Computed values

According to DD-PBE0 on HSE06 geometries, an Au-for-Si substitution (AuSi) in beta-silicon nitride (charge +1, spin 1, about C1 symmetry, nucleus: N with 2 Si at 1.74 to 1.75 Å and 1 Au at 2.04 Å, 2.98 Å from the atom with the most spin) has a ¹⁴N isotropic hyperfine coupling constant of 5.34 MHz, an axial part b of the ¹⁴N hyperfine interaction (A∥ = a_iso + 2b) of 4.11 MHz, a ¹⁴N NQCC of 4.89 MHz and an atomic spin population (Voronoi partitioning) of 0.142 electrons.